Crystal & Symmetry & Theory & Mean density of states in a window of roughly ±0.4 eV centred on E$_F$ [states/eV per atom] & Mixing enthalpy with respect to I4/mmm TiAl$_3$ and I4/mmm WAl$_3$ [meV per atom] \\
\hline
TiW$_2$Al$_9$ & #69 & HSE06 & 0.265 & -57.41 \\